Simulation summary

formula	space group	functional	remark	Pugh's ratio B/G	P-wave velocity V$_P$ [km/s]	transverse speed of sound [km/s]	average sound speed v$_{avg}$ [km/s]	T$_{Debye}$ [K]	κ$_{ph}$,min [W/(m·K)]
La$_2$Ru$_2$Sn	C2/c	r2SCAN meta-GGA	metallic, and in good metals electrons carry most of the heat	3.27	3.87	1.80	2.03	210	0.50
BaCaNiZn	R3m	r2SCAN+rVV10	metallic, and in good metals electrons carry most of the heat	2.86	3.00	1.47	1.65	157	0.34
La$_2$AgGaTe$_5$	Cmc2$_1$	r2SCAN+rVV10	-	2.28	3.40	1.79	2.00	191	0.40
Mn$_2$Sn$_3$O$_8$	C2/m	r2SCAN+U	-	2.97	5.70	2.75	3.09	391	1.1
NbVNi	Amm2	r2SCAN meta-GGA	metallic, and in good metals electrons carry most of the heat	2.47	6.29	3.23	3.61	448	1.2
Sr2Ti2O5	Pbam	r2SCAN+U	metallic, and in good metals electrons carry most of the heat	1.66	6.65	3.84	4.26	536	1.4
LaPt$_2$CuZn	I$\bar{4}$m2	r2SCAN meta-GGA	metallic, and in good metals electrons carry most of the heat	5.23	3.63	1.42	1.61	180	0.51
Ca$_3$Te$_2$S	P$\bar{3}$m1	r2SCAN+rVV10	-	1.51	4.76	2.82	3.13	304	0.62
CaBi$_2$O$_4$	C2/m	r2SCAN+rVV10	-	1.75	3.67	2.09	2.32	269	0.66
SnTe$_3$	P4/mmm	r2SCAN+rVV10	metallic, and in good metals electrons carry most of the heat	3.81	3.22	1.42	1.60	151	0.34
CaMo2O2(PO4)2	C2/c	r2SCAN+U	-	1.73	7.24	4.14	4.59	598	1.6
Zr$_7$Co$_2$Pt$_2$	Imm2	r2SCAN meta-GGA	metallic, and in good metals electrons carry most of the heat	4.39	4.38	1.83	2.07	228	0.61
BaPt2B	Ima2	r2SCAN meta-GGA	metallic, and in good metals electrons carry most of the heat	3.38	3.49	1.61	1.81	195	0.49
HfFeRuSi	F$\bar{4}$3m	r2SCAN meta-GGA	-	1.94	5.98	3.30	3.68	459	1.2
BaSr$_2$Ag$_2$Sn$_2$	R$\bar{3}$m	r2SCAN meta-GGA	metallic, and in good metals electrons carry most of the heat	1.51	3.28	1.94	2.15	200	0.39
Hf6RhBi2	P-62m	r2SCAN meta-GGA	metallic, and in good metals electrons carry most of the heat	1.96	3.94	2.17	2.42	258	0.59
AgSb$_5$O$_{13}$	Cmcm	r2SCAN meta-GGA	-	2.36	5.77	3.00	3.36	427	1.2
La$_6$AgIn	I4/mmm	r2SCAN meta-GGA	metallic, and in good metals electrons carry most of the heat	2.17	2.99	1.60	1.78	166	0.34
K2MoO3S	C2/m	r2SCAN meta-GGA	-	3.55	3.48	1.58	1.78	193	0.49
ZrAgZnIn	Pmmm	r2SCAN meta-GGA	metallic, and in good metals electrons carry most of the heat	2.62	4.28	2.15	2.41	269	0.67
YPd3Sn2	P63/mmc	r2SCAN meta-GGA	metallic, and in good metals electrons carry most of the heat	3.07	4.27	2.03	2.29	254	0.64
Sc2MgZr5	Amm2	r2SCAN meta-GGA	metallic, and in good metals electrons carry most of the heat	2.16	4.91	2.63	2.93	305	0.69
Y$_2$Cu$_3$Ga$_5$	P$\bar{4}$m2	r2SCAN meta-GGA	metallic, and in good metals electrons carry most of the heat	2.22	4.77	2.53	2.83	326	0.82
CdSnSbAs	I212121	r2SCAN+rVV10	-	2.29	3.72	1.96	2.19	207	0.43